Q: What does r2SCAN give for BAs (F-43m, No. 216) (under uniaxial tension along [110], all other stress components relaxed)?
A: The B-As bond length (most elongated bond of this type) under a tensile strain of 27.5% is 2.395 angstrom and the B-As bond length (most elongated bond of this type) under a tensile strain of 30% is 2.424 angstrom.